Computed values

| crystal | space group | case | functional | remark | result |
|---|---|---|---|---|---|
| interstitial H near the interface of amorphous Al2O3 on β-Ga2O3(-201) | - | host a-Al₂O₃, depth from interface 2: 1.2 Å, bonded neighbors: 1 O at q = +1, 1 Ga at q = -1 | r2SCAN | one site in one model; shallow levels aren't counted | stable charge across the gap of β-Ga2O3 1 e |
| InAl7N8 | Cm | interstitial Ru, an ordered alloy | r2SCAN | the spin is unsure; a lower state may be missing; this charge state isn't settled | Ru site-projected magnetic moment inside the PAW augmentation sphere, defect charge +3 0.67 μB; Ru site-projected magnetic moment inside the PAW augmentation sphere, defect charge +1 0.74 μB; Ru site-projected magnetic moment inside the PAW augmentation sphere, defect charge -1 0.83 μB |
| polar orthorhombic (Pca21) ZrO2 with Al on 18.8% of the cation sites and compensating vacancies on 4.69% of the O sites | - | stress-free, one quasi-random Zr26Al6O61 cell | HSE06 | not checked against measurements; the polar phase is strongly distorted | direction-averaged optical permittivity 4.36 |
| process HF + Si(OH)₃(OHf(OH)₃) → SiF(OH)₃ + Hf(OH)₄ in the aqueous phase | - | un-ionized molecules at 1 M in pure water, without explicit solvation | LC-ωPBE-D3(BJ)/SMD//B3LYP-D4 | checked against only a few measurements; the continuum hydrates HF too weakly | Gibbs free energy of reaction at 25 °C -16.0 kJ mol⁻¹ |
| gaseous Ta(NMe2)5 | - | name: pentakis(dimethylamido)tantalum (PDMAT) | r2SCAN-D4//ωB97X-D3(BJ) | not checked against measurements; the ion is at best metastable | electron affinity (adiabatic) -0.26 eV; VDE of the anion 0.23 eV |
| polar Pca2₁ phase of HfO₂ with 3.12 cat.% Lu and 3.12 cat.% Nb | - | zero external stress, random alloy modelled by one Hf₃₀LuNbO₆₄ SQS | PBEsol | - | mean static relative permittivity at constant strain 22.8; low-frequency dielectric constant along [100], the long axis, at constant strain 20.4; low-frequency dielectric constant along [010], clamped cell 25.2; static k value along the polar c axis at fixed strain 22.7 |
| InGaZnO₄ (amorphous, low density, 5.24 g/cm³) | - | O atom (of a hydroxyl; neighbours Zn at 2.12 Å (which has 4 O), In at 2.25 Å (5 O), In at 2.40 Å (6 O); H at 0.970 Å; 0.97 Å from the defect) at interstitial H (charge +1; as a hydroxyl; nearest metals In at 2.8 Å, Zn at 2.9 Å, In at 3.0 Å, Zn at 3.0 Å and In at 3.1 Å) | LAK on r2SCAN geometries | such values missed their lab check; a learned potential made the glass; includes a lasting rearrangement of the glass | electric quadrupole coupling constant C_Q of the O-17 nucleus -6.19 MHz; quadrupolar asymmetry parameter ηQ 0.04 |
| ferroelectric Pca2_1 Hf₀.₅Zr₀.₅O₂(111) film sandwiched between Ru(0001) electrodes under short-circuit conditions | - | 6 cation planes thick, ordered alloy, hcp Ru strained to fit the film, abrupt single-domain model, polarization counted from cubic fluorite, with Ta in place of all the outermost cations and 1/2 O added for each outermost cation at its top interface, polarized away from the top interface | PBEsol with a finer k-mesh on r2SCAN+rVV10 geometries | the same calculation in HSE06 missed its lab check | electron barrier Φe at the interface with negative bound polarization charge 1.01 eV; Φn (P pointing toward the interface) 1.77 eV; φBp at the interface where P points from the electrode into the film 3.03 eV; Φp (P pointing toward the interface) 2.26 eV |
| HF on fluorinated α-Al₂O₃(11̄02) with 8.2 nm⁻² terminal F and 8.2 nm⁻² bridging F | - | non-dissociative adsorption, θ = 0.82 nm⁻² | ωB97M-V//r2SCAN+rVV10 | not checked against measurements; partly dissociated, with a bond stretched by over 18%; the surface is metastable, as it has a lower form; a bond of the surface opens | binding energy to the surface (negative if bound) -1.37 eV |
| MoP | P-6m2 | free-standing 4.93 nm thick (0001) film, 31 atomic layers, both faces Mo-terminated, 300 K, current along [11-20] | RPBE on rescaled r2SCAN geometries | not checked against measurements | ballistic conductance divided by width (Gb/W) 37.5 G₀/nm; Sharvin conductance per unit cross section GSh/A 0.585 ×10¹⁵ S/m²; specific ballistic conductance (G/A) divided by its bulk value 0.969; conductivity normalised by its bulk value at the same constant τ 0.785 |
| unsupported 6-cation-layer ZrO₂ (100) slab cleaved from the antipolar Pbca phase | - | indexing cell: 10.1 × 5.3 × 5.1 Å, adsorbate: O (as peroxide), coverage per face: 1 O per 27 Å² cell | PBEsol on r2SCAN+rVV10 geometries | not checked against measurements | γ_surf (mean of both faces, relative to the crystal and free O2 at 0 K) 1.80 J/m²; excess energy over the bulk monoclinic (P21/c) polymorph and free O₂ molecules at 0 K 542.8 meV per cation; E(parent bulk) − E(monoclinic P21/c bulk) 41.0 meV per cation; reaction energy per O added to the bare film as a peroxide from O₂ (negative if favourable) 0.128 eV; size of the vacuum-level shift from one face to the other 0.00 eV |
| tetragonal (P42/nmc) ZrO2 with Ce on 18.8% of the cation sites | - | stress-free, one quasi-random Zr26Ce6O64 cell | r2SCAN+rVV10 | - | effective coordination number of cerium 7.6; mean Ce bond length 2.302 Å; effective coordination number of zirconium 6.7; mean Zr bond length 2.163 Å; effective coordination number of oxygen 3.4; mean O bond length 2.187 Å |
| non-crystalline Si₃N₄ with 4.3 surface NH₂ and 4.3 surface NH per square nanometer | - | TiCl4 adsorbed on a full inhibitor layer of acetic acid (bound by AcOH + NH2* → C2H3O2* + NH3; 4.3 per nm²), less one molecule per cell,, 1.16 nm² surface unit cell | HSE06-D3(BJ)//r2SCAN+rVV10 | not checked against measurements; one patch of a glass that a learned potential made; the slab has a lower form | E_ads of the molecule (negative = bound) -1.53 eV |
| bond cleavage in CH₂NH* yielding CHNH* + H* on ε-TaN(101̄1) terminated by N atoms | - | - | harmonic transition-state theory on optB88-vdW//rev-vdW-DF2 | the same calculation in rev-vdW-DF2 missed its lab check on barriers | log10 kf(200 °C) in s⁻¹ 8.1; log10 kf(300 °C) in s⁻¹ 9.0; log10 kf(400 °C) in s⁻¹ 9.6; log10 of the backward rate constant in site⁻¹ s⁻¹ at 300 °C and unit coverages 2.7; log10 of the reactive sticking probability at 300 °C 0.0 |
| the gas-phase dissociative ionization e⁻ + Ge(CH2tBu)Cl3 → GeCl3 + CH2tBu⁺ (rearranged) + 2 e⁻ | - | - | r2SCAN-D4//ωB97X-D3(BJ) | not checked against measurements | thermochemical threshold at 0 K 9.43 eV |
| Ru | P63/mmc | Cr on Ru's site at the top of the slip by 1/3[1-100] on (0001) | r2SCAN | not checked against measurements; this method probably overstates the magnetism | segregation energy at the site closest to the fault plane (negative = bound) -0.163 eV; change in fault energy per 1% of sites, estimated for a dilute random solid solution -9.7 mJ/m² |
| bare Ru(0001) versus amorphous HfO2 with 6.7 OH per nm² | - | initial uptake of tricarbonyl(trimethylenemethane)ruthenium after the inhibitor acetic acid (100 Pa; a layer with a one-molecule gap in each cell wherever it stays), precursor at 10 Pa | transition-state theory on rev-vdW-DF2//r2SCAN+rVV10 (no better than guessing on published processes) | this method missed its lab check on sticking probabilities; first steps on ideal surfaces, not a film's selectivity; one patch of a glass that a learned potential made; this approach missed its lab check on selectivity; uptake on HfO2 may be too high; uptake on Ru(0001) is rough | log10 of the uptake rate ratio of Ru(0001) to HfO₂ at 250 °C -4.5; log10 of the uptake rate ratio of Ru(0001) to HfO₂ at 350 °C -3.9 |
| the reaction MoCp2* → Mo(cyclo[CCHCHCHCH])(Cp)* + H* on Mo(111) | - | - | r2SCAN+rVV10//rev-vdW-DF2 | the same calculation in rev-vdW-DF2 missed its lab check | reaction barrier measured from the adsorbed reactant 0.77 eV |
| methylated amorphous SiO2 (a model of SiOCH), with 2.8 Si-CH3 and 1.4 OH per nm² | - | bis(cyclopentadienyl)dimethylhafnium adsorbed, 1.45 nm² cell, gas at 10 Pa | transition-state theory on optB88-vdW//r2SCAN+rVV10 | not checked against measurements; one patch of a glass that a learned potential made; the slab may have a lower form | log10 of the equilibrium fractional coverage by the intact molecule at 250 °C, ignoring reactions -6.0 |
| helium–argon neutral-atom pair in isolation | - | most stable electronic state found, E = 0 for the dissociated atoms | scalar-relativistic r2SCAN | this method missed its lab check on noble gases' repulsion below 80 eV | interatomic potential at 2 Å 0.642 eV; interatomic potential at 2.2 Å 0.299 eV; interatomic potential at 2.4 Å 0.137 eV; interatomic potential at 2.6 Å 0.062 eV; interatomic potential at 2.8 Å 0.028 eV |
| [Ta(H₂NSO₃)(OH)₄(H₂O)]⁰(aq) | - | distorted octahedral, singlet, ligand bound by 1 sulfuryl O; ligand, in any protonation state: sulfamate | ωB97M-V/SMD//B3LYP-D4 with no outer waters | - | ε_HOMO -10.697 eV; LUMO level (possibly a diffuse orbital) 0.610 eV; continuum solvation energy -173.2 kJ mol⁻¹; molecular dipole moment 13.24 D |
| reaction MoH2Cp2* + H* → MoHCp2* + H2* on Si-terminated tetragonal MoSi2(112) | - | - | r2SCAN+rVV10//rev-vdW-DF2 | this method puts whole depositions too far uphill | ΔE of reaction with adsorbates at infinite separation 0.14 eV |
| the gas-phase dissociation SnCl3(OSiH3) → SnCl3 + SiH3O | - | - | r2SCAN-D4//ωB97X-D3(BJ) | not checked against measurements | bond dissociation energy at 0 K 3.54 eV |
| dissociative attachment process e + BCl(NH₂) → Cl⁻ + B(NH₂) in the gas phase | - | - | PBE0-D3(BJ)//ωB97X-D3(BJ) | not checked against measurements | thermochemical threshold at 0 K 0.50 eV |